Computed values

r²SCAN ΔSCF on r²SCAN+rVV10 geometries gives an F atom (bonded to 2 Hf of the surface) of reacted XeF2 (split into Xe (with no bond to the surface) and 2 × F (on Hf)) on amorphous HfO2 with 6.7 F per nm² (coverage 0.84 per nm²) (remark: not checked against measurements; one small patch, and a learned potential made the glass; the surface is metastable, as it has a lower form; other products may be lower) a F 1s XPS chemical shift referenced to the F atom bonded to Xe in the free XeF<sub>2</sub> molecule of 0.22 eV, an initial-state component of the F 1s binding energy shift with respect to F bound to Xe in gaseous XeF<sub>2</sub> of 1.25 eV and a final-state contribution to the F 1s core-level shift relative to F bonded to Xe in gas-phase XeF<sub>2</sub> of -1.03 eV. r²SCAN predicts that a Pt<sub>Hf</sub> center in ordered Hf<sub>0.5</sub>Zr<sub>0.5</sub>O<sub>2</sub> (Pc) (polar o-phase, (001) planes stacked Hf/Zr/Hf/Zr, q = -4) (remark: such values missed their lab check, which had only other elements; the frozen core may make Hf's shifts 10 to 20% too large) has a Hf 4f binding energy shift relative to defect-free bulk in the initial-state approximation (single atom 3.2 Å from the defect centre) of -0.64 eV and a Hf 4f binding energy shift relative to defect-free bulk in the initial-state approximation (single atom 4.1 Å from the defect centre) of -0.73 eV. a mean-field microkinetic model on r²SCAN+rVV10//rev-vdW-DF2 (worse than guessing on published processes) gives thermal ALD of NiSi on Ni/Si-terminated NiSi(111) from NiCp2, then Si2H6 (doses: 10 Pa for 2 s then 100 Pa for 10 s, with 5 s purges) (remark: this model missed its lab check; the model has no sink for the precursor's carbon, so any that stays limits growth; no growth of NiSi; that may be false, as this functional puts deposition too far uphill) a net areal density of Ni atoms added per cycle at 100 °C of 0.00 atoms/nm² and a net areal density of Si atoms added per cycle at 100 °C of 0.00 atoms/nm². GGA-PBEsol predicts that the O<sub>i</sub>–Va<sub>W</sub> center in hexagonal Al<sub>5</sub>W (P6<sub>3</sub>22) (remark: not checked against measurements) has a defect formation energy relative to the lowest-energy O site at the Al-rich limit where a native defect becomes spontaneous of 0.75 eV, a defect formation energy relative to the lowest-energy O site at the W-rich limit where a native defect becomes spontaneous of 3.21 eV and a formation energy relative to the most stable O site, at the midpoint of the chemical potential range of 1.98 eV. harmonic transition-state theory on rev-vdW-DF2 gives Al(iPr-amd)(C<sub>2</sub>H<sub>5</sub>)<sub>2</sub>* -> Al(C<sub>2</sub>H<sub>5</sub>)<sub>2</sub>* + iPr-amd* on the Al-terminated (10-11) surface of Ni<sub>2</sub>Al<sub>3</sub> (iPr-amd: N,N'-diisopropylacetamidinate) (remark: this method missed its lab check on barriers; no saddle was found on the path) a log10(k<sub>1</sub>/s⁻¹), forward step, T = 200 °C of 7.3, a log10(k<sub>1</sub>/s⁻¹), forward step, T = 300 °C of 8.7, a log10(k<sub>1</sub>/s⁻¹), forward step, T = 400 °C of 9.7, a base-10 logarithm of the per-site reverse rate constant in s⁻¹ at 300 °C and unit coverages of 2.2 and a log10 γ at 300 °C, γ = reaction probability per gas-surface collision of 0.0. rev-vdW-DF2 gives the band of the O-C stretch of CH3 bonded to O (one mode per cell) at the reacting site before the step OMe* → O* + CH3* (earlier: OMe is adsorbed alone) on bare Ru(0001) (1.0 nm² cell) (remark: not checked against measurements) an integrated IR absorption intensity per cell, polarised along the surface normal of 50 km/mol. r²SCAN+rVV10 gives calcium-doped wurtzite ZnS (16.7% of cation sites) (no applied stress, one quasirandom Zn<sub>40</sub>Ca<sub>8</sub>S<sub>48</sub> supercell, lowest-energy route found for polarity inversion of 48 f.u., path unconstrained) (remark: not checked against measurements) a ferroelectric switching barrier of 61.2 meV per formula unit. PBE0-D3(BJ) on r²SCAN+rVV10 geometries predicts that the reaction S-S + H2O → S-OH + H-S of one molecule with one S-S bond in glassy GeS<sub>2</sub> (at one 2.05 Å bond picked for a low product, with the attacked S bonded to 2 S, and the leaving S to 1 S and 1 Ge at an angle of 98° to the bond) (remark: the same calculation in r2SCAN+rVV10 missed its lab check on reaction energies; a learned potential made the glass) has a product-state energy with the free molecule plus empty glass as the zero of energy (negative = more stable) of 0.67 eV. DD-PBE0 on HSE06 geometries gives vanadium replacing titanium in rutile TiO<sub>2</sub> (charge 0, spin 1/2, about C2v symmetry, nucleus: O with 1 V at 1.73 Å and 2 Ti at 2.11 to 2.12 Å, 1.73 Å from the atom with the most spin) (remark: its structure isn't quite that of the measured centre) an isotropic ¹⁷O HFCC of 7.54 MHz, a ¹⁷O dipolar hyperfine coupling T (A∥ = a<sub>iso</sub> + 2T) of 2.69 MHz, a ¹⁷O quadrupole coupling constant of 1.02 MHz and a ∫(ρ↑ − ρ↓) dV over the atom's Voronoi cell of -0.050 electrons. RPBE on rescaled rev-vdW-DF2 geometries gives Al/Ru-terminated RuAl(110) with one Ru atom in the outermost plane replaced by S (optimized geometry has S off its nominal site) (remark: the same calculation in rev-vdW-DF2 missed its lab check on pure metals; metastable, as the impurity lies lower away from the site) a ΔE for host + H<sub>2</sub>S(g) → host with S replacing one Ru + H<sub>2</sub>(g) + Ru(s) of -0.66 eV and an energy of the impurity at this site relative to the same kind of site 4.2 Å deep (negative means more stable here) of -2.52 eV. ωB97M-V/SMD//B3LYP-D4 predicts that the aqueous cleavage of the Sn-O bond of Sn(OH)3-OSn(OH)2CH3 (a cluster model of a tin-oxo resist) by water (hydrolysis in pure water, 3 additional explicit water molecules) (remark: this method missed its lab check; includes the metal's uptake of water; the metal may hold too few waters; forms with a further bridge, which can be much lower, were left out) has an electronic energy of the product complex relative to the isolated reactants of -101.0 kJ/mol. r²SCAN+rVV10 on rev-vdW-DF2 geometries gives an ordered monolayer of the phosphonic acid C4H11O3P (R-PO(OH)2 → RPO3H* + H*, R = butyl, H* on a surface anion) on pristine (001) facet of monoclinic-phase ZrO<sub>2</sub> (3.73 molecules/nm², 1 per cell) (remark: not checked against measurements; the surface may rebuild to a lower form) an energy of reaction per attached molecule starting from the unfunctionalised substrate and the gas (negative if downhill) of -3.83 eV.